[r2SCAN meta-GGA] tetragonal ScPt2Ga7 (space group I4/mmm), biaxial ε_∥ = +2.4%, (110) plane: density of states within about 0.2 eV of the Fermi level = 0.255 states/eV per atom, mean in-plane stress, positive in tension = 3.545 GPa
[HSE06 hybrid DFT] tetragonal ScNb2Al4 (space group I4/mmm): density of states within about 0.2 eV of the Fermi level = 0.283 states/eV per atom
[r2SCAN meta-GGA] Sr2ZrPt3Sb4 (space group P-4m2), +2.4% biaxial strain in the (001) plane, other dimensions held: density of states within about 0.2 eV of the Fermi level = 0.425 states/eV per atom, mean in-plane stress, positive in tension = 3.994 GPa
[HSE06+D3(BJ)] rhombohedral TaWS2Se2 (space group R3m): density of states within about 0.2 eV of the Fermi level = 0.278 states/eV per atom
[r2SCAN meta-GGA] tetragonal Hf2Mn (space group I4/mmm): density of states within about 0.2 eV of the Fermi level = 1.146 states/eV per atom, mean Fermi velocity = 2.842 10⁵ m/s, shear modulus (Hill average) = 51.90 GPa, Young's modulus (Hill average) = 137.7 GPa, elastic constant C11 = 267.2 GPa, elastic constant C12 = 66.65 GPa
[DFT-LDA] LaAlSi2 (space group P-3m1): density of states within about 0.2 eV of the Fermi level = 0.316 states/eV per atom
[r2SCAN meta-GGA] tetragonal CrFe2Ru (space group I4/mmm) (remark: doubtful): density of states within about 0.2 eV of the Fermi level = 1.074 states/eV per atom, mean Fermi velocity = 3.380 10⁵ m/s, spin polarisation near the Fermi level = -14.54 %, largest spin moment on one atom = 2.436 μB
[AM05] tetragonal SrPtCd6 (space group P4/mmm): density of states within about 0.2 eV of the Fermi level = 0.501 states/eV per atom
[DFT (PBEsol)] orthorhombic Mo2Co3Si4 (space group Imm2), biaxial ε_∥ = +3.6%, (001) plane: density of states within about 0.2 eV of the Fermi level = 0.743 states/eV per atom, energy relative to the unstrained cell = 34.84 meV/atom, mean in-plane stress, positive in tension = 11.11 GPa
[rVV10] rhombohedral tantalum dioxide (TaO2) (space group R-3m): density of states within about 0.2 eV of the Fermi level = 0.794 states/eV per atom, elastic constant C11 = 167.2 GPa, elastic constant C12 = 181.9 GPa, elastic constant C13 = 38.36 GPa, elastic constant C33 = 50.32 GPa, elastic constant C44 = 13.95 GPa
[vdW-DF-C09] tetragonal IrNiCu3Al5 (space group P4mm): density of states within about 0.2 eV of the Fermi level = 0.302 states/eV per atom
[BLYP] AlB2-type tungsten diboride: density of states within about 0.2 eV of the Fermi level = 0.475 states/eV per atom, mean Fermi velocity = 7.224 10⁵ m/s
[LAK] tetragonal Nb7Si (space group I4/mmm): density of states within about 0.2 eV of the Fermi level = 1.121 states/eV per atom
[HSE06 hybrid DFT] hexagonal MoCo3 (space group P-6m2) (remark: doubtful: it relaxed to a cell whose proportions differ from the given one's by over 8%): density of states within about 0.2 eV of the Fermi level = 0.493 states/eV per atom, spin polarisation near the Fermi level = -13.99 %, largest spin moment on one atom = 2.257 μB
[OFR2] cubic Sr2ZrTaO6 (space group Fm-3m), -1.5% [110] uniaxial strain: density of states within about 0.2 eV of the Fermi level = 0.196 states/eV per atom
[r2SCAN+D3(BJ)] V2ReS6 (space group Cm), -0.75% uniaxial strain along [010]: density of states within about 0.2 eV of the Fermi level = 0.406 states/eV per atom, energy relative to the unstrained cell = 0.643 meV/atom, uniaxial stress, positive in tension = -1.575 GPa
[HISS+SOC] AgAu2Pb (space group Cmc21) (remark: doubtful): density of states within about 0.2 eV of the Fermi level = 0.255 states/eV per atom
[DFT (PBEsol)] Cu8Sn (space group I4/mmm): density of states within about 0.2 eV of the Fermi level = 0.298 states/eV per atom, shear modulus (Hill average) = 46.10 GPa, Young's modulus (Hill average) = 125.5 GPa, elastic constant C11 = 233.2 GPa, elastic constant C12 = 85.68 GPa, elastic constant C13 = 131.3 GPa
[MS-B86bl] CsCl-type RhIn (space group Pm-3m), +1.5% uniaxial strain along [111], other dimensions held: density of states within about 0.2 eV of the Fermi level = 0.612 states/eV per atom, mean Fermi velocity = 3.675 10⁵ m/s, energy relative to the unstrained cell = 2.761 meV/atom, uniaxial stress, positive in tension = 3.882 GPa
[DFT-LDA] MoRu3 (space group Pmm2), +2% uniaxial strain along [010]: density of states within about 0.2 eV of the Fermi level = 0.938 states/eV per atom, mean Fermi velocity = 4.536 10⁵ m/s
[TASK] cubic Cr3Ge (space group Fm-3m), biaxial ε_∥ = +0.5%, (111) plane: density of states within about 0.2 eV of the Fermi level = 0.729 states/eV per atom, mean Fermi velocity = 2.973 10⁵ m/s, spin polarisation near the Fermi level = 19.39 %, largest spin moment on one atom = 3.271 μB
[MS2] tetragonal LiTiHf2O6 (space group I4/m): density of states within about 0.2 eV of the Fermi level = 0.343 states/eV per atom
[N12] orthorhombic RuPt4NiSi4 (space group Amm2), +1% [100] uniaxial strain: density of states within about 0.2 eV of the Fermi level = 0.478 states/eV per atom
[TPSS] CrSi (space group P213), +3% biaxial strain in the (110) plane, other dimensions held (remark: doubtful: the average over energy may be far from the value at the Fermi level itself, and can even change the other way): density of states within about 0.2 eV of the Fermi level = 1.127 states/eV per atom